Calculated properties

Calculations on [Ag(H₂O)₅]+ in aqueous media (five-coordinate TBP, S = 0) with ωB97M-V/SMD//B3LYP-D4 with 12 explicit outer waters yield a net IAO charge on the outer-sphere waters of 0.33 e.